LAK on r²SCAN geometries gives an O atom (bonded to 2 In, 1 Ga and 1 Zn at 2.01 to 2.19 Å) in InGaZnO4 quenched into the amorphous state at 3 K ps⁻¹ (defect-free, quenched sample 4) (remark: such values missed their lab check; a learned potential made the glass) an oxygen-17 quadrupolar coupling C_Q of 2.03 MHz.